Computed values

crystal  case  functional  remark  result
a-SiO2 (4.1 OH/nm²)  MoCl5 adsorbed on a full inhibitor layer of pivalic acid (bound by tBuCOOH + OH* → C5H9O2* + H2O; 2.8 per nm²), 1.45 nm² supercell  transition-state theory on HSE06-D3(BJ)//r2SCAN+rVV10  not checked against measurements; one patch of a glass that a learned potential made; the slab has a lower form; with estimated vibrations  Arrhenius E_des for intact molecular desorption at 400 °C 0.91 eV; 250 °C rate constant for desorption as the intact molecule, as log10(k/s⁻¹) 8.8; 400 °C rate constant for desorption as the intact molecule, as log10(k/s⁻¹) 10.8; 550 °C rate constant for desorption as the intact molecule, as log10(k/s⁻¹) 12.0
amorphous HfO2 with 6.7 OH per nm²  methoxytrimethylsilane adsorbed, 1.19 nm² cell  transition-state theory on HSE06-D3(BJ)//r2SCAN+rVV10  not checked against measurements; one patch of a glass that a learned potential made  Arrhenius E_des for intact molecular desorption at 250 °C 1.28 eV; 150 °C rate constant for desorption as the intact molecule, as log10(k/s⁻¹) 3.6; 250 °C rate constant for desorption as the intact molecule, as log10(k/s⁻¹) 6.5; 350 °C rate constant for desorption as the intact molecule, as log10(k/s⁻¹) 8.4; 450 °C rate constant for desorption as the intact molecule, as log10(k/s⁻¹) 9.8